Calculated properties

| crystal | space group | method | result |
|---|---|---|---|
| InRh2Zr2 | P4/mbm | r²SCAN | number of electrons in occupied 4d states per Zr atom 2.9; Zr 4d-band center vs. EF (occupied states) -2.50 eV; number of electrons in occupied 4d states per Rh atom 8.3; Rh 4d-band center vs. EF (occupied states) -2.77 eV; number of electrons in occupied 5s states per In atom 1.1; In 5s-band center vs. EF (occupied states) -6.10 eV |
| Ga3RuLa4 | Pmm2 | r²SCAN | number of electrons in occupied 5d states per La atom 2.1; La 5d-band center vs. EF (occupied states) -1.62 eV; number of electrons in occupied 4f states per La atom 0.2; La 4f-band center vs. EF (occupied states) -1.31 eV; number of electrons in occupied 4d states per Ru atom 7.4; Ru 4d-band center vs. EF (occupied states) -1.96 eV |
| AuLa5Te4 | I4/m | r2SCAN+rVV10 | number of electrons in occupied 5s states per Te atom 1.6; Te 5s-band center vs. EF (occupied states) -12.02 eV; number of electrons in occupied 5p states per Te atom 4.4; Te 5p-band center vs. EF (occupied states) -3.75 eV |
| PdTi2ZrO | I4/mcm | r²SCAN | number of electrons in occupied 2p states per O atom 4.9; O 2p-band center vs. EF (occupied states) -7.79 eV |
| Co2SrGeAs | I4mm | r²SCAN | number of electrons in occupied 3d states per Co atom 8.0; Co 3d-band center vs. EF (occupied states) -2.01 eV; number of electrons in occupied 4s states per Ge atom 1.6; Ge 4s-band center vs. EF (occupied states) -9.11 eV; number of electrons in occupied 4p states per Ge atom 3.3; Ge 4p-band center vs. EF (occupied states) -3.22 eV |
| Sn4PdSc | I4/mcm | r²SCAN | number of electrons in occupied 5p states per Sn atom 2.6; Sn 5p-band center vs. EF (occupied states) -3.00 eV |
| Ni9Zr2Sc | R-3m | r²SCAN | number of electrons in occupied 3d states per Sc atom 1.8; Sc 3d-band center vs. EF (occupied states) -2.31 eV; number of electrons in occupied 4d states per Zr atom 3.2; Zr 4d-band center vs. EF (occupied states) -2.79 eV; number of electrons in occupied 3d states per Ni atom 8.8; Ni 3d-band center vs. EF (occupied states) -2.09 eV |
| Ni4TiZr2Sb4 | Pm | r²SCAN | number of electrons in occupied 5s states per Sb atom 1.6; Sb 5s-band center vs. EF (occupied states) -10.24 eV; number of electrons in occupied 5p states per Sb atom 3.7; Sb 5p-band center vs. EF (occupied states) -3.80 eV |
| Al2MgLa3O9 | P-3m1 | r²SCAN | number of electrons in occupied 5d states per La atom 1.1; La 5d-band center vs. EF (occupied states) -2.51 eV; number of electrons in occupied 4f states per La atom 0.2; La 4f-band center vs. EF (occupied states) -1.54 eV; number of electrons in occupied 3p states per Al atom 0.6; Al 3p-band center vs. EF (occupied states) -3.67 eV |
| Au2EuSi2 | I4/mmm | r²SCAN | number of electrons in occupied 3p states per Si atom 3.0; Si 3p-band center vs. EF (occupied states) -3.81 eV |
| Na6MoN4 | P63mc | r²SCAN | number of electrons in occupied 4d states per Mo atom 3.9; DOS-weighted average of E − E_VBM over occupied Mo 4d states -3.09 eV; number of electrons in occupied 2p states per N atom 4.4; DOS-weighted average of E − E_VBM over occupied N 2p states -1.43 eV |
| FeK2GeTe4 | I-42m | r2SCAN+rVV10 | number of electrons in occupied 3p states per K atom 6.0; DOS-weighted average of E − E_VBM over occupied K 3p states -14.53 eV; number of electrons in occupied 3d states per Fe atom 6.4; DOS-weighted average of E − E_VBM over occupied Fe 3d states -3.33 eV; number of electrons in occupied 4s states per Ge atom 1.5; DOS-weighted average of E − E_VBM over occupied Ge 4s states -9.26 eV |